{"formula": "AgCuVO4", "sg": "Pnma", "xc": "r2SCAN", "bulk modulus B [GPa]": 97}
{"formula": "intermetallic Ga2Al", "sg": "C2/m, no. 12", "xc": "r2SCAN", "bulk modulus B [GPa]": 71}